r2SCAN meta-GGA run on Nb2N (diniobium nitride) in No. 162, fluorine at an interstitial site (F_i), another low-energy site, F with 6 Nb and 2 N neighbors, 2.17 Å from the nearest ideal Nb lattice position (remark: rough, from a coarse k-mesh) finished: relaxation volume = 5.9 Å^3
HSE06 hybrid DFT run on 4H-silicon carbide in No. 186, carbon–silicon divacancy (Va_C–Va_Si), minimum-energy configuration at every charge state (remark: not checked against measurements) finished: Ω_rel for q = -1 with EF at the valence-band maximum = -0.5 Å^3, charge-state -1 relaxation volume, Fermi level pinned to the conduction band edge = -0.9 Å^3, sensitivity of the defect formation energy to biaxial tensile strain in the (001) plane, charge state -1, electron chemical potential at the VBM = 93 meV/%, rate of change of the formation energy with uniaxial-stress tensile strain along [100], q = -1, Fermi energy at the valence band edge, lowest value over orientations = -9 meV/%, max ∂E_form/∂ε for [100] uniaxial stress, tension positive, maximum taken over orientations, charge state q = -1, εF = VBM = 60 meV/%
HSE06 hybrid DFT run on CuAu-I ordered InGaAs2 in P-4m2, Sb on Ga's site, an ordered alloy, in its lowest form at each charge (remark: not checked against measurements) finished: Ω_rel for q = +2 with EF at the valence-band maximum = 18.2 Å^3, charge-state +2 relaxation volume, Fermi level pinned to the conduction band edge = 51.5 Å^3, sensitivity of the defect formation energy to biaxial tensile strain in the (001) plane, charge state +2, electron chemical potential at the VBM = -141 meV/%, strain derivative of the defect formation energy, dE_f/dε, for uniaxial tensile stress along [100] (tetragonal cell axes), q = +2, EF at the VBM = -69 meV/%
HSE06 hybrid DFT run on germanium-I, substitutional gold (Au_Ge), minimum-energy configuration at every charge state (remark: the spin is unsure) finished: Ω_rel for q = -1 with EF at the valence-band maximum = 4.0 Å^3, charge-state -1 relaxation volume, Fermi level pinned to the conduction band edge = -4.1 Å^3, minimum dE_f/dε over defect orientations for biaxial tensile strain in the (001) plane, q = -1, EF at the VBM = -161 meV/%, maximum dE_f/dε over defect orientations for biaxial tensile strain in the (001) plane, q = -1, EF at the VBM = 45 meV/%, rate of change of the formation energy with uniaxial-stress tensile strain along [110], q = -1, Fermi energy at the valence band edge, lowest value over orientations = -79 meV/%, max ∂E_form/∂ε for [110] uniaxial stress, tension positive, maximum taken over orientations, charge state q = -1, εF = VBM = 22 meV/%
HSE06 hybrid DFT run on polar orthorhombic hafnium oxide in No. 29, fluorine–strontium defect pair (F_O–Sr_Hf), minimum-energy configuration at every charge state (remark: not checked against measurements) finished: Ω_rel for q = -1 with EF at the valence-band maximum = 13.3 Å^3, charge-state -1 relaxation volume, Fermi level pinned to the conduction band edge = 11.9 Å^3, sensitivity of the defect formation energy to biaxial tensile strain in the (001) plane, charge state -1, electron chemical potential at the VBM = -233 meV/%, strain derivative of the defect formation energy under uniaxial tension along [100], charge state -1, Fermi level at the VBM = -56 meV/%
DD-r2SCAN run on alpha-alumina in No. 167, silver at an interstitial site (Ag_i), minimum-energy configuration at every charge state (remark: not checked against measurements) finished: Ω_rel for q = +2 with EF at the valence-band maximum = 18.5 Å^3, charge-state +2 relaxation volume, Fermi level pinned to the conduction band edge = 34.6 Å^3
HSE06 hybrid DFT run on α-quartz silica, tin–copper defect pair (Sn_Si–Cu_i), minimum-energy configuration at every charge state (remark: not checked against measurements) finished: Ω_rel for q = +2 with EF at the valence-band maximum = 10.1 Å^3, charge-state +2 relaxation volume, Fermi level pinned to the conduction band edge = 43.8 Å^3
HSEsol run on MgO in Fm-3m, Li on Mg's site next to Na on Mg's site, in its lowest form at each charge (remark: not checked against measurements) finished: V_rel (q = 0) = 5.8 Å^3
r2SCAN meta-GGA run on Ti5Si3 (pentatitanium trisilicide) in No. 193, V_Ti–N complex, energetically most favorable Ti site, N adjacent to 5 Ti (remark: rough, from a coarse k-mesh) finished: relaxation volume = -1.5 Å^3
GGA-PBEsol run on alpha-quartz GeO2 in P3121, interstitial Al, in the lowest form on its migration path (remark: a rival form or path lies close; not checked against measurements) finished: Ω_rel for q = +3 with EF at the valence-band maximum = 0.0 Å^3, charge-state +3 relaxation volume, Fermi level pinned to the conduction band edge = 15.0 Å^3
HSE06 hybrid DFT run on zinc-blende boron arsenide, carbon at an interstitial site (C_i), in the lowest-energy configuration along its migration path (remark: not checked against measurements) finished: V_rel (q = 0) = 12.3 Å^3
DD-r2SCAN run on monoclinic zirconia, tantalum–oxygen defect pair (Ta_Zr–O_i), minimum-energy configuration at every charge state (remark: not checked against measurements) finished: Ω_rel for q = -1 with EF at the valence-band maximum = -2.9 Å^3, charge-state -1 relaxation volume, Fermi level pinned to the conduction band edge = -3.2 Å^3, sensitivity of the defect formation energy to biaxial tensile strain in the (001) plane, charge state -1, electron chemical potential at the VBM = 126 meV/%, strain derivative of the defect formation energy under uniaxial tension along [100], charge state -1, Fermi level at the VBM = 53 meV/%
HSE06 hybrid DFT run on cubic yttrium oxide, calcium–silicon defect pair (Ca_Y–Si_Y), minimum-energy configuration at every charge state (remark: the pair may not be bound; not checked against measurements) finished: Ω_rel for q = -2 with EF at the valence-band maximum = 4.3 Å^3, charge-state -2 relaxation volume, Fermi level pinned to the conduction band edge = -5.0 Å^3, minimum dE_f/dε over defect orientations for biaxial tensile strain in the (001) plane, q = -2, EF at the VBM = -64 meV/%, maximum dE_f/dε over defect orientations for biaxial tensile strain in the (001) plane, q = -2, EF at the VBM = -26 meV/%, rate of change of the formation energy with uniaxial-stress tensile strain along [110], q = -2, Fermi energy at the valence band edge, lowest value over orientations = -88 meV/%, max ∂E_form/∂ε for [110] uniaxial stress, tension positive, maximum taken over orientations, charge state q = -2, εF = VBM = 62 meV/%
DD-r2SCAN run on zinc-blende gallium arsenide, silicon–tin defect pair (Si_As–Sn_Ga), minimum-energy configuration at every charge state finished: V_rel (q = 0) = 9.7 Å^3, strain derivative of the formation energy in charge state 0 under tensile biaxial strain in the (001) plane = -52 meV/%, strain sensitivity of the defect formation energy under [110] uniaxial tensile stress, signed minimum over orientations (q = 0) = -26 meV/%, highest slope of formation energy vs. tensile strain among defect orientations, uniaxial stress along [110], charge 0 = -25 meV/%
DD-r2SCAN run on β-Ga2O3 in C2/m, Ge on Ga's site next to Zn on Ga's site, in its lowest form at each charge (remark: not checked against measurements) finished: V_rel (q = 0) = 1.4 Å^3, strain derivative of the formation energy in charge state 0 under tensile biaxial strain in the (001) plane = -26 meV/%, dE_f/dε (uniaxial stress ∥ [100], tensile ε > 0, q = 0) = -8 meV/%
r2SCAN meta-GGA run on zinc-blende gallium antimonide, sulfur substituting for antimony (S_Sb), minimum-energy configuration at every charge state (remark: not checked against measurements) finished: Ω_rel for q = +1 with EF at the valence-band maximum = -11.7 Å^3, charge-state +1 relaxation volume, Fermi level pinned to the conduction band edge = 10.9 Å^3, sensitivity of the defect formation energy to biaxial tensile strain in the (001) plane, charge state +1, electron chemical potential at the VBM = 45 meV/%, strain derivative of the defect formation energy under uniaxial tension along [110], charge state +1, Fermi level at the VBM = 22 meV/%